First-principles data

Calculations on ZrFePo (F-43m, No. 216) (temperature: 300) with r2SCAN yield a lattice thermal conductivity along the most conductive direction at 300 K (BTE, r2SCAN) of 16.61 W/m-K, a direction-averaged phonon thermal conductivity of the isotopically pure crystal at 300 K from the Boltzmann transport equation with r2SCAN of 16.94 W/m-K, a relative weight of four-phonon processes in the scattering of heat-conducting phonons at 300 K (r2SCAN Boltzmann transport) of 3.3 %, a Λ at κ_cum/κL = 0.5 (r2SCAN phonon BTE, 300 K) of 45.8 nm, a lattice thermal conductivity along the a axis at 300 K from the Boltzmann transport equation with r2SCAN of 16.61 W/m-K and a component of the lattice thermal conductivity tensor along b at 300 K (DFT-r2SCAN, BTE) of 16.61 W/m-K.